{"formula": "t-Hf0.5Zr0.5O2:Pr (P42/nmc) with 6.25% Pr on the cation sublattice and 1.56% charge-compensating V_O on the O sublattice", "case": "fully relaxed, single Hf15Zr15Pr2O63 SQS", "xc": "r²SCAN+rVV10", "remark": "the tetragonal cell is distorted, and is tetragonal only on average", "density [g/cm³]": 8.163, "effective polar phonon frequency [cm-1]": 186}